DFT results

With HISS, we obtain for a stack of Al2SiO5 on GaN(0001) (interface 2 of the stack, GaN (000-1) (nitrogen face) to Al2SiO5) (remark: one small model of the interface; the same calculation in HSE06 missed its lab check) an energy by which the VBM of amorphous Al2SiO5 lies below the VBM of GaN of 1.19 eV and a CBO, CBM of a-Al2SiO5 minus CBM of GaN of 1.52 eV.